HSE06 without dispersion (on r2SCAN+rVV10's structures) predicts that rhombohedral Na2Sn(OH)6 (space group R-3, no. 148) (scheme: MBD-FI, parts: layers) has an exfoliation energy per unit area from dispersion-uncorrected HSE06 of 9.6 meV Å⁻².

HSE06 without dispersion (on r2SCAN+U+rVV10's structures) predicts that monoclinic Co2O3 (space group C2/c, no. 15) (scheme: MBD-FI, parts: layers) has an exfoliation energy per unit area from dispersion-uncorrected HSE06 of -5.8 meV Å⁻².

HSE06 without dispersion (on r2SCAN+D4's structures) gives trigonal ZrPo2 (space group P-3m1, no. 164) (scheme: MBD-FI, parts: layers) an exfoliation energy per unit area from dispersion-uncorrected HSE06 of 2.5 meV Å⁻².

HSE06 without dispersion (on r2SCAN+rVV10's structures) gives monoclinic TaS3 (space group P2_1/m, no. 11) (scheme: MBD-FI, parts: layers) an exfoliation energy per unit area from dispersion-uncorrected HSE06 of -1.7 meV Å⁻².

HSE06 without dispersion (on r2SCAN+U+rVV10's structures) gives monoclinic Cu(NO3)2 (space group P2_1/c, no. 14) (scheme: MBD-FI, parts: layers) an exfoliation energy per unit area from dispersion-uncorrected HSE06 of -2.5 meV Å⁻².

HSE06 without dispersion (on r2SCAN+rVV10's structures) predicts that monoclinic HfTaSe4 (space group P2/m, no. 10) (scheme: MBD-FI, parts: layers) has an exfoliation energy per unit area from dispersion-uncorrected HSE06 of -1.5 meV Å⁻².

HSE06 without dispersion (on r2SCAN+rVV10's structures) predicts that rhombohedral CdPd2Te6 (space group R-3, no. 148) (scheme: MBD-FI, parts: layers) has an exfoliation energy per unit area from dispersion-uncorrected HSE06 of 19.1 meV Å⁻².

HSE06 without dispersion (on r2SCAN+rVV10's structures) predicts that ScSbO3 (space group R-3) (scheme: MBD-FI, parts: layers) has an exfoliation energy per unit area from dispersion-uncorrected HSE06 of -2.9 meV Å⁻².

HSE06 without dispersion (on r2SCAN+D4's structures) gives H2BPO5 (space group P1) (scheme: MBD, parts: layers) an exfoliation energy per unit area from dispersion-uncorrected HSE06 of 32.4 meV Å⁻².

HSE06 without dispersion (on r2SCAN+D4's structures) gives rhombohedral Sc6TaTe7I7 (space group R32, no. 155) (scheme: MBD-FI, parts: layers) an exfoliation energy per unit area from dispersion-uncorrected HSE06 of -0.5 meV Å⁻².